{"compound": "F6 Ni1 Pt1", "space_group": "R-3", "system": "+0.75% (10-10) biaxial strain", "method": "PBEsol+DMFT", "largest persistent d-electron local moment in the paramagnet [μB]": 1.917, "instantaneous d-shell moment (maximum over sites) [μB]": 1.941}
{"compound": "Co4 Zn1 Zr3", "space_group": "R-3m", "method": "PBEsol+DMFT", "largest persistent d-electron local moment in the paramagnet [μB]": 0.537, "instantaneous d-shell moment (maximum over sites) [μB]": 1.501, "quasiparticle mass enhancement": 1.785}
{"compound": "SrCuO2", "space_group": "Cmmm", "method": "PBEsol+DMFT", "largest persistent d-electron local moment in the paramagnet [μB]": 0.166, "instantaneous d-shell moment (maximum over sites) [μB]": 0.750, "quasiparticle mass enhancement": 1.601}
{"compound": "Ni1 Ta2", "space_group": "Fmmm", "method": "PBEsol+DMFT", "largest persistent d-electron local moment in the paramagnet [μB]": 0.064, "instantaneous d-shell moment (maximum over sites) [μB]": 1.044, "quasiparticle mass enhancement": 1.093}
{"compound": "Ba1 Ni3 Zn2", "space_group": "P6/mmm", "method": "PBEsol+DMFT", "largest persistent d-electron local moment in the paramagnet [μB]": 0.049, "instantaneous d-shell moment (maximum over sites) [μB]": 0.912, "quasiparticle mass enhancement": 1.280}
{"compound": "CoPd3", "space_group": "I4/mmm", "method": "PBEsol+DMFT", "largest persistent d-electron local moment in the paramagnet [μB]": 1.926, "instantaneous d-shell moment (maximum over sites) [μB]": 2.011}
{"compound": "corundum-type vanadium(III) oxide", "space_group": "R-3c", "system": "-1.2% (10-10) biaxial strain", "method": "PBEsol+DMFT", "largest persistent d-electron local moment in the paramagnet [μB]": 1.618, "instantaneous d-shell moment (maximum over sites) [μB]": 2.057, "quasiparticle mass enhancement": 4.748}
{"compound": "CrRh2Sn", "space_group": "I4/mmm", "system": "+2% uniaxial strain along [110], other dimensions held", "method": "PBEsol+DMFT", "largest persistent d-electron local moment in the paramagnet [μB]": 3.618, "instantaneous d-shell moment (maximum over sites) [μB]": 3.833}
{"compound": "Nb1 Pt8 V1", "space_group": "Cmmm", "method": "PBEsol+DMFT", "largest persistent d-electron local moment in the paramagnet [μB]": 0.380, "instantaneous d-shell moment (maximum over sites) [μB]": 1.891, "quasiparticle mass enhancement": 1.097}
{"compound": "Ir4PdPt3", "space_group": "I4/mmm", "method": "PBEsol+DMFT", "largest persistent d-electron local moment in the paramagnet [μB]": 0.064, "instantaneous d-shell moment (maximum over sites) [μB]": 0.820, "quasiparticle mass enhancement": 1.012}
{"compound": "Li1 Pt2 Ru1", "space_group": "P4/mmm", "method": "PBEsol+DMFT", "largest persistent d-electron local moment in the paramagnet [μB]": 0.281, "instantaneous d-shell moment (maximum over sites) [μB]": 1.603, "quasiparticle mass enhancement": 1.182}
{"compound": "HfZrVN3", "space_group": "P3m1", "method": "PBEsol+DMFT", "remark": "not the ground state", "largest persistent d-electron local moment in the paramagnet [μB]": 1.758, "instantaneous d-shell moment (maximum over sites) [μB]": 2.324}
{"compound": "Ag3 Cr1 Se4", "space_group": "P-43m", "method": "PBEsol+DMFT", "largest persistent d-electron local moment in the paramagnet [μB]": 1.673, "instantaneous d-shell moment (maximum over sites) [μB]": 2.469, "quasiparticle mass enhancement": 2.425}
{"compound": "Mg1 Ni1 O2", "space_group": "I4_1/amd", "system": "+2% (001) biaxial strain", "method": "PBEsol+DMFT", "remark": "not the ground state", "largest persistent d-electron local moment in the paramagnet [μB]": 1.888, "instantaneous d-shell moment (maximum over sites) [μB]": 1.916}
{"compound": "V2AsC MAX phase", "method": "PBEsol+DMFT", "largest persistent d-electron local moment in the paramagnet [μB]": 0.127, "instantaneous d-shell moment (maximum over sites) [μB]": 1.786, "quasiparticle mass enhancement": 1.210}
{"compound": "Pd1 Pt1 Se1 Te3", "space_group": "Cm", "method": "PBEsol+DMFT", "largest persistent d-electron local moment in the paramagnet [μB]": 0.048, "instantaneous d-shell moment (maximum over sites) [μB]": 0.871, "quasiparticle mass enhancement": 1.019}